## hexagonal Al$_{2}$GeMn [P6$_{3}$/mmc], lattice fixed to that of MnAl$_{2}$Si
r2SCAN-L results
average DOS within approximately ±0.2 eV of the Fermi level: 0.403 states/eV per atom

## tetragonal ordered Fe$_{3}$Ga$_{0.5}$In$_{0.5}$ [P4/mmm]
r²SCAN results
average DOS within approximately ±0.2 eV of the Fermi level: 0.516 states/eV per atom
electron spin polarization in an energy window around E$_{F}$: -33.58 %
Hill shear modulus: 49.45 GPa
modulus of elasticity (Hill average): 132.7 GPa
C$_{11}$: 156.5 GPa
C$_{12}$: 132.4 GPa

## trigonal AgCo$_{4}$Ir [P3m1]
r²SCAN results
average DOS within approximately ±0.2 eV of the Fermi level: 0.767 states/eV per atom
electron spin polarization in an energy window around E$_{F}$: -42.47 %
Hill shear modulus: 61.96 GPa
modulus of elasticity (Hill average): 168.7 GPa
C$_{11}$: 320.2 GPa
C$_{12}$: 197.9 GPa

## NiAs-type NbS [P63/mmc], started as NiAs type
HSEsol results
average DOS within approximately ±0.2 eV of the Fermi level: 0.516 states/eV per atom
mean magnitude of the group velocity on the Fermi surface: 7.201 10⁵ m/s

## tetragonal CuRuW [I4mm]
HSE06 results
average DOS within approximately ±0.2 eV of the Fermi level: 0.535 states/eV per atom
mean magnitude of the group velocity on the Fermi surface: 3.626 10⁵ m/s

## orthorhombic Au$_{3}$Ni$_{5}$ [Cmmm]
r²SCAN results
average DOS within approximately ±0.2 eV of the Fermi level: 1.254 states/eV per atom
electron spin polarization in an energy window around E$_{F}$: -75.77 %
maximum site-projected spin moment: 0.726 Bohr magnetons

## rhombohedral CdMgPt$_{3}$Si [R3m]
v2-sregTM results
average DOS within approximately ±0.2 eV of the Fermi level: 0.214 states/eV per atom

## cubic AlPt$_{7}$ [Fm$\bar{3}$m]
HSE06 results
remark: doubtful: the average over energy may be far from the value at the Fermi level itself, and can even change the other way
average DOS within approximately ±0.2 eV of the Fermi level: 0.861 states/eV per atom

## orthorhombic CPbSiSn [Pmm2]
LDA results
remark: doubtful
average DOS within approximately ±0.2 eV of the Fermi level: 0.346 states/eV per atom

## orthorhombic Cu$_{3}$PbSe$_{2}$Te$_{2}$ [Fmm2]
PBEsol results
average DOS within approximately ±0.2 eV of the Fermi level: 0.504 states/eV per atom
Hill shear modulus: 15.82 GPa
modulus of elasticity (Hill average): 43.63 GPa
Voigt-Reuss-Hill Poisson ratio ν$_{VRH}$: 0.379
isotropic aggregate V$_{P}$: 3.475 km/s
transverse wave speed c$_{T}$ in a polycrystalline solid: 1.532 km/s

## tetragonal Pd$_{5}$Ti$_{3}$ [P4/mmm], at p = 10 GPa
HSE06 results
average DOS within approximately ±0.2 eV of the Fermi level: 0.448 states/eV per atom

## hexagonal Al$_{3}$O [P6$_{3}$22]
r²SCAN results
average DOS within approximately ±0.2 eV of the Fermi level: 0.276 states/eV per atom

## tetragonal Fe$_{8}$Sn [I4/mmm]
r²SCAN results
average DOS within approximately ±0.2 eV of the Fermi level: 0.696 states/eV per atom
electron spin polarization in an energy window around E$_{F}$: -53.15 %
maximum site-projected spin moment: 2.673 Bohr magnetons

## tetragonal GaLaNPt [P4/nmm]
MN12-L results
average DOS within approximately ±0.2 eV of the Fermi level: 0.289 states/eV per atom

## orthorhombic Cd$_{2}$Ni$_{3}$Pt$_{3}$ [Pmmm]
r2SCAN+rVV10 results
average DOS within approximately ±0.2 eV of the Fermi level: 0.635 states/eV per atom
electron spin polarization in an energy window around E$_{F}$: -46.49 %
maximum site-projected spin moment: 0.770 Bohr magnetons

## rhombohedral AlCu$_{4}$Ni$_{2}$ [R3m], (0001) biaxial strain, ε = -2.4%
PBEsol results
average DOS within approximately ±0.2 eV of the Fermi level: 0.611 states/eV per atom
maximum site-projected spin moment: 0.236 Bohr magnetons
total energy per atom referenced to zero strain: 14.91 meV atom⁻¹
half-trace of the in-plane stress tensor (compression negative): -9.129 GPa